MgCdSeS (P3m1) by HSE => calculated least direct gap 2.39 eV, density 3.98 g/cm³, energy above competing phases 49 meV/atom
sulvanite-type copper vanadium telluride by HSE => calculated least direct gap 1.34 eV, calculated band gap with spin-orbit coupling 0.99 eV
Zn4O(AsO4)2 (P21/c) by HSE => calculated least direct gap 3.81 eV
Ba2Mg(BO3)2 (R-3m) by HSE => calculated least direct gap 6.55 eV, calculated band gap with spin-orbit coupling 6.55 eV, density 5.03 g/cm³, energy above competing phases -13 meV/atom
Ca3Sn2O7 (Cmc21) by HSE => calculated least direct gap 4.48 eV
strontium orthoborate (C2/m) by HSE => calculated least direct gap 5.14 eV
CaInBr3 (Cmcm) by HSE => calculated least direct gap 4.03 eV, calculated band gap with spin-orbit coupling 3.72 eV
magnesium indium oxide (P4122) by HSE => calculated least direct gap 3.11 eV, calculated band gap with spin-orbit coupling 3.09 eV
Na2ZnSnO4 (P2/m) by HSE => calculated least direct gap 3.46 eV, calculated band gap with spin-orbit coupling 3.44 eV
Hg2CdTe2Se (Cmc21) by HSE06+D3 => calculated least direct gap 0.56 eV, calculated band gap with spin-orbit coupling 0.33 eV, density 7.44 g/cm³, energy above competing phases 35 meV/atom
Hg3BeSe4 (I-42m) by HSE => calculated least direct gap 0.76 eV, calculated band gap with spin-orbit coupling 0.63 eV
Sb3AsTe6 (Cm) by HSE => calculated least direct gap 0.59 eV